Simulation summary

DFT (LDA) predicts that Pca2₁ ZrO2 with 6.25% Ge on the cation sites (clamped to the polar phase's (111) plane at -2% biaxial strain, in its own lowest orientation, one quasi-random Zr30Ge2O64 cell) (remark: not checked against measurements) has an energy difference from the polar Pca2_1 film, E − E_film(Pca2_1) of -0.4 meV per formula unit.
PBE0-D3(BJ)//ωB97X-D3(BJ) gives gaseous RuF (name: ruthenium monofluoride) (remark: not checked against measurements; includes a large, rough spin-orbit shift) a vertical ionization energy of 8.33 eV, an adiabatic IP of 8.21 eV and an AEA of 1.25 eV.
r²SCAN + spin-orbit coupling gives C15 Pt2Y (r2SCAN structure) a ballistic conductance per unit area across the (001) plane of 0.310 ×10¹⁵ S/m², a ballistic conductance per unit area across the (110) plane of 0.312 ×10¹⁵ S/m² and a ballistic conductance per unit area across the (111) plane of 0.321 ×10¹⁵ S/m².
transition-state theory on rev-vdW-DF2//r²SCAN+rVV10 predicts that the reaction [C5H7O2]* + HfCp(OMe)3 → OMe* + [C5H7O2]Hf(C5H5)(OMe)2 (HfCp(OMe)3 = (cyclopentadienyl)trimethoxohafnium) at a full inhibitor layer of acetylacetone (enol) (bound by Hacac + NH2* → C5H7O2* + NH3; 3.4 per nm²) on amorphous Si3N4, surface groups: 4.3 NH2/nm² + 4.3 NH/nm² (1.16 nm² cell, gas at 10 Pa) (remark: not checked against measurements; from a constrained structure, not a true saddle; its edge-sharing tetrahedra may be unusually reactive; one patch of a glass that a learned potential made; the slab has a lower form; with estimated vibrations) has an Arrhenius activation energy for reaction from the adsorbed state (250 °C) of 4.43 eV, a log10 of the rate constant from the adsorbed state in s⁻¹ at 250 °C of -33.6 and a base-10 logarithm of the reactive sticking coefficient, 250 °C of -45.5.
ωB97M-V//ωB97X-D3(BJ) predicts that the gas-phase dissociation Sc(SiMe3)Cl2⁺ (rearranged) → ScCl2 + SiMe3⁺ (remark: not checked against measurements) has an E_diss at 0 K of 1.04 eV.
r²SCAN+rVV10 with PBEsol's Born charges and ε∞ predicts that the anatase phase of TiO2 ((101) film at -0.5% biaxial strain, space group C2/m, the ideal anatase cell's axes, single domain at 0 K and fixed strain) (remark: this method missed its lab check) has a mean static dielectric constant ε_0 of 46.5, a static dielectric constant ε_s normal to the film plane of 56.1, a static dielectric constant along a of 59.4, a static dielectric constant along b of 52.7 and a static permittivity parallel to the c axis of 27.3.
a collision-limit estimate on ωB97M(2)//PBE0-D3(BJ) gives the gas-phase reaction HfF4(NHMe2) → HfF4 + HNMe2 (remark: not checked against measurements) a log10 of an upper bound on the high-pressure rate constant in s⁻¹ at 200 °C of 4.8, a log10 of an upper bound on the high-pressure rate constant in s⁻¹ at 300 °C of 7.1 and a log10 of an upper bound on the high-pressure rate constant in s⁻¹ at 400 °C of 8.7.
r²SCAN on HSE06 geometries predicts that a vacancy of Al next to interstitial H in wurtzite AlN [P63mc] (charge +1, spin 3/2, about Cs symmetry, nucleus: Al with 4 N at 1.87 to 1.88 Å, 1.88 Å from the atom with the most spin, mean of 2 alike, the higher in isotropic coupling's size of 2 such) (remark: a state with opposed spins is lower; the ground state is unsure; the sign means little, as η is near 1) has a ²⁷Al nuclear quadrupole coupling constant (NQCC) of 2.75 MHz.
BEEF-vdW on rev-vdW-DF2 geometries gives an ordered monolayer of the phosphonic acid C12H27O3P (R-PO(OH)2 → RPO3H* + ½ H2, R = dodecyl) on (111) face of bare rhodium (remark: this kind of calculation missed its lab check) a grafting density giving the lowest per-molecule energy (of 3.22, 4.02 and 4.6) of 3.22 molecules/nm².
DD-r²SCAN predicts that Zr_i in m-O2Zr (in its lowest form at each charge) (remark: not checked against measurements) has a relaxation volume in charge state +3 with the Fermi level at the valence band maximum of 18.5 Å³ and a relaxation volume for q = +3, E_F at the CBM of 19.4 Å³.
LAK on r²SCAN geometries predicts that an O atom (neighbours In at 2.09 Å (which has 3 O), In at 2.20 Å (5 O), In at 2.30 Å (6 O); 3.23 Å from the defect) at an O vacancy (charge 0; the missing O was bonded to 3 In and 1 Ga; nearest metals In at 1.5 Å, In at 2.1 Å, In at 2.4 Å, Ga at 2.8 Å and In at 3.7 Å) in InGaZnO4 (amorphous, quench rate = 270 K/ps) (remark: such values missed their lab check; a learned potential made the glass) has a C_Q(¹⁷O) of 4.18 MHz and a η (EFG) of 0.86.
DFT (LDA) gives w-AlN:Gd with Gd at 8.33% of cation sites ((0001) film at +2% biaxial strain, one quasi-random Al44Gd4N48 cell) (remark: the same calculation in r2SCAN+rVV10 missed its lab check) a k_t² of 15.4 %.
r²SCAN with HSE06 band edges predicts that Ru_Cd in zinc-blende CdS [F-43m, No. 216] has a zero-phonon energy for electron capture at a centre of charge +2 of 1.26 eV, a lattice relaxation energy for electron capture by the +2 charge state of 0.29 eV, an avg. phonon energy (e⁻ capture at q = +2) of 42 meV, a lower bound to the Huang-Rhys S factor for electron capture at a centre in charge state +2 of 6.8, a classical CC-diagram barrier to nonradiative electron trapping by a defect of charge +2 of 0.84 eV and a 300 K emission peak width (FWHM) for capture of a CBM electron by the +2 charge state of 0.32 eV.
DFT (LDA) predicts that Sc-doped polar orthorhombic ZrO2 (Pca2₁) with Sc on 6.25% of cation sites and charge-compensating vacancies on 1.56% of O sites ((111) film at -1% biaxial strain, one quasi-random Zr30Sc2O63 cell, single domain, axis 1 the long one and 3 along the polarization as counted from fluorite) (remark: not checked against measurements) has a C44 of 81 GPa, a C55 of 90 GPa and a C66 of 123 GPa.
optB88-vdW//rev-vdW-DF2 predicts that CH3CH2CH2(a) → CH3CHCH2(a) + H(a) on the Si-terminated (111) face of NiSi2 (remark: not checked against measurements) has a ΔE of reaction with adsorbates at infinite separation of 0.50 eV.
rev-vdW-DF2 gives CH3F adsorbed on the Si-terminated (10-11) surface of hexagonal MoSi2 an adsorption-induced change in zero-point energy of 0.02 eV, a net adsorbate charge (Bader partitioning of the electron density) of -0.03 e, a work function shift on adsorption at 1 adsorbate per 1.07 nm² of -0.31 eV and a maximum harmonic vibrational wavenumber of the adsorbate of 3038 cm⁻¹.
DD-r²SCAN gives vanadium at the Hf position in monoclinic HfO2 (net spin 1 μB at charge +2 and 0 μB at charge +1) (remark: the same atoms are lower as another defect; such values missed their lab check) a vertical emission energy for recombination of a conduction band electron with the defect in charge state +2 of 4.43 eV.
ωB97M-V/SMD//B3LYP-D4 gives the transition state in the aqueous cleavage of the Sn-O bond of Sn(CH3)(OH)2-OSn(OH)2CH3 (a cluster model of a tin-oxo resist) by water (3 further explicit waters, in pure water, hydrolysis; at this point: Sn-O breaks) a Sn-O Wiberg bond order (bond to the leaving group) of 0.10, an intrinsic atomic orbital (IAO) charge on the Sn center of 1.84 e and a charge of the departing O atom in the intrinsic atomic orbital basis of -0.90 e.
RPBE//r²SCAN+rVV10 gives the reaction C5H9O2* → C5H9O* + O* at a full inhibitor layer of pivalic acid (bound by tBuCOOH → C5H9O2* + ½ H2; 3.8 per nm²) on bare ruthenium(0001) (1.57 nm² cell) (remark: r2SCAN+rVV10 missed its lab check on layers' densities and losses; the products may lie far above their lowest places) a ΔE_rxn to the adsorbed products of 0.78 eV.
r²SCAN-D4//ωB97X-D3(BJ) predicts that the gas-phase ion-pair formation e⁻ + Te(vinyl) → Te⁻ + C2H3⁺ + e⁻ (remark: not checked against measurements) has a thermochemical reaction threshold ΔE(0 K) of 9.40 eV.
DFT (r2SCAN) predicts that a Zn atom (bonded to 5 O at 1.98 to 2.20 Å) in amorphous InZnO_x (In/Zn = 1/2) (defect-free, quenched sample 2) (remark: such values missed their lab check; a learned potential made the glass; the sign means little, as η is near 1) has a ⁶⁷Zn quadrupole coupling C_Q (eQV_zz/h) of 13.7 MHz and a η (EFG) of 0.90.
r²SCAN+rVV10 gives a surface Ir atom (bonded to 9 Ir, and to Ti of the adsorbate; level with the adsorbate-free surface's top heavy atom; one of 2 alike) beside reacted TiI4 (split into I2Ti (on Ir) and 2 × I (on Ir)) on clean (111) surface of iridium (coverage 0.98 per nm²) (remark: other products may be lower) a shortest Ir-Ir bond distance of 2.63 Å, a largest bonded Ir–Ir distance of 2.80 Å and an interatomic distance of the Ir-Ti bond (substrate to adsorbate) of 2.35 Å.
ωB97M-V/SMD//B3LYP-D4 gives the aqueous cleavage of the Hf-O bond of HfF3-OSi(OH)3 (a cluster model of a silicate of Hf) by OH⁻ (3 further explicit waters, etchant at 1 mol/L, hydrolysis) (remark: this method missed its lab check; rough, as its top isn't a saddle; the metal has fewer neighbors than in many solids, so may react far more easily than its film; the metal may hold too few waters; ωB97M-V's barriers on metals are below measured ones; forms with a further bridge, which can be much lower, were left out) an overall free-energy barrier ΔG‡ (25 °C, largest climb from the reactants or any earlier minimum) of 56.6 kJ/mol and a decadic logarithm of the Eyring–Polanyi rate per bond in s⁻¹ at 25 °C with etchant at 1 mol dm⁻³ of 2.9.
optB88-vdW//rev-vdW-DF2 gives CH3C(CH)N(a) → CH2C(CH)N(a) + H(a) on the Si-terminated (111) face of CoSi2 (remark: the same calculation in rev-vdW-DF2 missed its lab check) a barrier height from the adsorbed reactant to the transition state of 1.23 eV.
hybrid DFT (HSE06) gives Zr_Al in zinc-blende AlAs [F-43m, No. 216] (remark: this method missed its lab check on levels) an emission linewidth at room temperature for hole capture by the 0 charge state of 0.21 eV.
RPBE on r²SCAN geometries gives vacancy-mediated Fe diffusion in titanium silicide TiSi2 [Fddd, No. 70] (on Ti's site, paired with a vacancy of Ti, axes a < b < c) a local magnetic moment on Fe in the transition state of 0.0 Bohr magnetons.
HSE06 on r²SCAN geometries predicts that an O atom (bonded to 3 In and 1 Zn; to 2 In and 1 Zn without the defect; 3.90 Å from the defect) at an O vacancy holding two H (charge +2; as one H on metal and a hydroxyl; the missing O was bonded to 2 In and 2 Zn; nearest metals In at 2.2 Å, In at 2.6 Å, Zn at 2.7 Å, Zn at 3.0 Å and In at 3.8 Å) in amorphous indium gallium zinc oxide with an atomic ratio of In:Ga:Zn = 2:1:2 (remark: such values missed their lab check; a learned potential made the glass; the structure isn't a minimum in HSE06) has a C_Q(¹⁷O) of 6.11 MHz.
r²SCAN-D4//PBE0-D3(BJ) gives the gas-phase reaction WO2HI → WO2 + HI (remark: not checked against measurements) a reaction enthalpy at 298 K of 377.0 kJ/mol.
r²SCAN+rVV10 predicts that H2O/F-covered GaN(0001), 3 F per 4 top Ga (coverage 0.95 per nm², intact) (remark: the slab has an unscreened polarization field; a bond of the surface opens) has a closest bonding distance of adsorbate O to surface Ga of 1.93 Å, a shortest O-H···F hydrogen bond length, from adsorbate H to acceptor F of 1.72 Å and a largest change in O-H bond length on adsorption of 0.029 Å.
RPBE gives Th at the coincidence interface of Ir(111) with Ta-terminated WC-type TaN(0001) (one solute atom per 1.02 nm², matched at 16:13 surface cells, rotated by 13.9°, TaN strained by 2.7% and 2.7%) (remark: the same calculation in r2SCAN missed its lab check; an idealized interface, with no sites tried inside the TaN; the conductor would break within itself first) a Rice-Wang change in cleavage work per impurity atom (negative when embrittling), impurity left on the Ir side of the cleaved interface of -3.21 eV.
RPBE gives the Al adatom on Al/Cu-terminated C2/m CuAl(20-1) (top atoms shifted to the lowest form found in the cut's own cell, cell with β = 125°) (remark: the same calculation in r2SCAN missed its lab check on pure metals' adatoms; this form of the face wouldn't be stable in equilibrium) a migration barrier parallel to [0-10] of 0.43 eV, a Q_∥ (E_f + E_m) for diffusion parallel to [0-10], stoichiometric crystal at 300 °C of 0.65 eV, a migration energy perpendicular to [0-10] of 0.99 eV and an activation energy for diffusion perpendicular to [0-10] (formation + migration), stoichiometric crystal at 300 °C of 1.21 eV.
transition-state theory on optB88-vdW//r²SCAN+rVV10 gives the reaction NMe3 → C3H8N* + H* (by C-H scission; NMe3 = trimethylamine) on bare copper(111) (0.88 nm² cell, gas at 10 Pa) (remark: r2SCAN+rVV10 missed its lab check on sticking probabilities) an Arrhenius activation energy for reaction from the adsorbed state (250 °C) of 1.04 eV, a log10 of the rate constant from the adsorbed state in s⁻¹ at 250 °C of 3.7, a lg(k_rev/s⁻¹), T = 250 °C of 11.7 and a base-10 logarithm of the reactive sticking coefficient, 250 °C of -5.4.